Computed values

HSE06 gives orthorhombic GaAlTe₂ in Pnma a calculated smallest direct gap of 1.892 eV.

LDA predicts that tetragonal MgCu₂GeTe₄ in I4̄2m (2 GPa) (remark: doubtful: the gap is so narrow that the bands may be crossed or inverted) has a calculated smallest direct gap of 0.197 eV.

HSE06 predicts that trigonal Cd₃Zn₅S₈ in P3m1 has a calculated smallest direct gap of 2.466 eV.

r2SCAN gives tetragonal ZnPbP₂ in I4̄2d (using the ZnSnP₂ cell parameters) a calculated smallest direct gap of 0.339 eV.

SG4 gives trigonal InGa₂P₃ in P3m1 ((0001) biaxial strain, ε = -1.6%) a calculated smallest direct gap of 1.049 eV.

TASK gives monoclinic CdZn₂SSe₂ in Cm ([100] axis strained uniaxially by +2%) a calculated smallest direct gap of 2.484 eV.

WC gives tetragonal Y₂ZnGeN₄ in I4̄ a calculated smallest direct gap of 2.120 eV.

HSE06 gives rhombohedral Ca₂SSe in R3̄m a calculated smallest direct gap of 3.997 eV.

RS-DDH predicts that wurtzite SiGe in P63mc has a calculated smallest direct gap of 0.914 eV.

HSE06 predicts that tetragonal ScGa₂AlN₄ in I4̄ has a calculated smallest direct gap of 4.454 eV.

TPSSh gives monoclinic Au₂N₂C₂SO in Pm (under biaxial strain of +3% in the (001) plane, other dimensions fixed) a calculated smallest direct gap of 3.097 eV.

DD-PBE0 gives rhombohedral GaN (gallium(III) nitride) in R3m ((0001) biaxial strain, ε = +0.8%) a calculated smallest direct gap of 3.084 eV. When unstrained GaN (P63mc) is measured, the band gap is 3.4 eV (bulk).

PBEsol gives orthorhombic Pb₃O₄ (lead(II,IV) oxide) in Pbam ([010] axis strained uniaxially by +3%) a calculated smallest direct gap of 1.509 eV.

HSE06+D3 predicts that triclinic NaInP₂Se₃S₃ in P1 has a calculated smallest direct gap of 2.828 eV.

PBE0 predicts that cubic TiRuAl₂ in F4̄3m ((001) biaxial strain, ε = +1.2%) has a calculated smallest direct gap of 1.561 eV.

HSE06 gives orthorhombic KMg₃ZnPAs₂ in Pmm2 a calculated smallest direct gap of 1.884 eV.

GW (G₀W₀@r2SCAN) gives monoclinic MgZn₅CdSe₇ in Cm a calculated smallest direct gap of 2.503 eV.

HSE06 predicts that orthorhombic Li₃Cl₂At in Imm2 has a calculated smallest direct gap of 4.263 eV.

evGW0@r2SCAN gives monoclinic Mg₃Zn₂STe₄ in Cm a calculated smallest direct gap of 3.250 eV.

r2SCAN+D4 predicts that Ga2Al2PAs3 in Fmm2 (+1.5% biaxial strain in the (001) plane) has a calculated smallest direct gap of 1.585 eV.

GW (G₀W₀@HSE06) gives zinc blende cadmium sulphide in F4̄3m a calculated smallest direct gap of 2.495 eV. Experimentally, CdS (F-43m) has a band gap of 2.4 eV (sphalerite).

r2SCAN gives monoclinic Mg₂Zn₃O₅ in Cm (using the Cd₂Zn₃O₅ cell parameters) a calculated smallest direct gap of 1.770 eV. Experimentally, Zn0.6Mg0.4O (alloy, wurtzite, P63mc) has an optical gap of 4.35 eV (film, 298 K, direct-gap plot, excitonic edge, barrier layer, optical transmittance).

r2SCAN predicts that orthorhombic Al₂O₃ (aluminum oxide) in Cmc2₁ ((001) biaxial strain, ε = +1%) has a calculated smallest direct gap of 4.887 eV. Experiment gives unstrained Al2O3 (α, R-3c) a band gap of 8.8 eV (300 K).

PBEsol gives monoclinic CsRbK₂I₄ in P2/m a calculated smallest direct gap of 3.801 eV.

sX-LDA predicts that monoclinic SnBr₂ (stannous bromide) in C2/m (8 GPa) has a calculated smallest direct gap of 1.779 eV. Experimentally, SnBr2 (Pnma) at ambient pressure has a band gap of 3.4 eV.

HSE06 gives zinc blende gallium(III) arsenide ((110) biaxial strain, ε = +2%) a calculated smallest direct gap of 0.976 eV. Experiment gives unstrained GaAs (sphalerite, F-43m) a band gap of 1.43 eV (at Γ).

HSEsol predicts that tetragonal Zn₃WN₄ in I4̄2m has a calculated smallest direct gap of 3.408 eV.

WC predicts that tetragonal Al₅PSb₄ in I4̄ ((001) biaxial strain, ε = +2.4%) has a calculated smallest direct gap of 1.305 eV.

HSE06 gives α-tin(II) sulfide (4.5 GPa) a calculated smallest direct gap of 1.089 eV. In the lab, SnS (orthorhombic, Pnma) at ambient pressure shows a smallest direct gap of 1.3 eV (bulk).

GW (G₀W₀@HSE06) predicts that monoclinic Na₂LiO₃ in Cm has a calculated smallest direct gap of 5.444 eV.

HSE12 predicts that trigonal Zn₂CdS₂Se in P3m1 (remark: doubtful) has a calculated smallest direct gap of 1.478 eV.

revPBE0 predicts that tetragonal AgMgAsS₄ in I4̄ has a calculated smallest direct gap of 3.774 eV.